| Formula | Symmetry | System | Theory | Remark | Defect formation enthalpy ΔHf [eV] |
|---|---|---|---|---|---|
| La2BiO2 | #139 | neutral point defect V_{La}, supercell size: 25 atoms, reference: pure elements | r2SCAN meta-GGA | - | 7.48 |
| tungsten(IV) sulfide | - | neutral point defect V_{W} in a sheet, S-rich case, periodic cell with 36 atoms | GGA-PBEsol | - | 4.33 |
| NiTi2 | #225 | neutral point defect Ni_{Ti}, Ti-rich case, periodic cell with 24 atoms | AM05 | doubtful: it includes the strain energy of another functional's geometry | -0.83 |
| Ge6SeTe5 | #8 | neutral point defect Ge_{Te} (site 3 of 5), supercell size: 36 atoms, reference: pure elements | GGA-PBEsol | - | 1.21 |